Q: What does DFT-r2SCAN give for tetragonal HfO₂?
A: The density is 10.57 g/cm³, the energy above competing phases is 49 meV/atom and the cohesive energy is 7.80 eV/atom.
Experiment gives HfO2 (phase not stated) a cohesive energy of 7.815 eV per atom (heats of formation). Experiment gives HfO2 (tetragonal, P42/nmc) a density of 10 g/cm³.

Q: What does r²SCAN+U give for brannerite-type MnV₂O₆ [C2/m, monoclinic]?
A: The density is 4.14 g/cm³ and the energy above competing phases is -16 meV/atom.

Task: estimate the DFT-r2SCAN result for Cs₂SrTe₂ [P2₁/c, monoclinic] (non-spin-polarized).
Answer: density 3.79 g/cm³ and cohesive energy 3.04 eV/atom

Q: What does r²SCAN+rVV10 give for ordered Cd₀.₅Zn₀.₅Se [I4̄2d, tetragonal]?
A: The density is 5.53 g/cm³, the energy above competing phases is 4 meV/atom and the cohesive energy is 2.88 eV/atom.

Q: What does r²SCAN+rVV10 give for RbHCl₂ [I4/mcm, tetragonal]?
A: The density is 2.59 g/cm³, the energy above competing phases is -21 meV/atom and the cohesive energy is 2.95 eV/atom.

Task: estimate the DFT-r2SCAN result for SmRhBi [Pnma, orthorhombic].
Answer: density 11.02 g/cm³, energy above competing phases 19 meV/atom and states at Fermi level 0.56 per eV per atom

Q: What does DFT-r2SCAN give for Mg₂Ti₃O₈ [P6₃mc, hexagonal]?
A: The density is 3.76 g/cm³, the energy above competing phases is 48 meV/atom and the cohesive energy is 6.31 eV/atom.

Task: estimate the DFT-r2SCAN result for L21 Cu₂ZrAl.
Answer: density 6.83 g/cm³, energy above competing phases 8 meV/atom, cohesive energy 4.66 eV/atom and states at Fermi level 0.30 per eV per atom

Task: estimate the DFT-r2SCAN result for W₁₆N [P4/mmm, tetragonal] (non-spin-polarized).
Answer: density 18.74 g/cm³, cohesive energy 7.69 eV/atom and states at Fermi level 0.606 per eV per atom

Q: What does r²SCAN+rVV10 give for Zn₃BeS₄ [I4̄2m, tetragonal]?
A: The density is 3.85 g/cm³ and the cohesive energy is 3.68 eV/atom.

Task: estimate the r²SCAN+rVV10 result for PbMgF4 [Cmc21].
Answer: density 6.41 g/cm³, energy above competing phases 16 meV/atom and cohesive energy 4.63 eV/atom

Task: estimate the r²SCAN+rVV10 result for K₃DyAs₂S₈ [C2/c, monoclinic].
Answer: density 3.06 g/cm³ and energy above competing phases -2 meV/atom